r²SCAN predicts that an O atom (bonded to 1 In, 1 Ga and 1 Zn; 3.36 Å from the defect) at interstitial H (charge -1; as a hydroxyl; nearest metals Zn at 2.1 Å, Ga at 2.3 Å, Ga at 2.5 Å, In at 2.9 Å and In at 3.2 Å) in amorphous InGaZnO4 quenched at 270 K/ps (remark: such values missed their lab check; a learned potential made the glass; metals trap two of the electrons, and in HSE06 such forms are almost never as stable as charge +1; includes a lasting rearrangement of the glass) has a ¹⁷O quadrupolar coupling constant C_Q of 3.89 MHz and an electric-field-gradient (EFG) asymmetry η of 0.66.